DFT results

Task: estimate the r2SCAN result for a Sc3FeC4/diamond(100) Schottky junction.
Answer: interface energy 3.27 J/m^2

Q: What does r2SCAN give for a LaCu2/AlN(000-1) Schottky junction?
A: The interface energy is 1.37 J/m^2.

Q: What does r2SCAN give for a C49-TiSi2/Si(100) Schottky junction, with segregated As?
A: The interface energy is 1.34 J/m^2.

Task: estimate the r2SCAN result for a Cu/4H-SiC(000-1) Schottky junction.
Answer: interface energy 1.82 J/m^2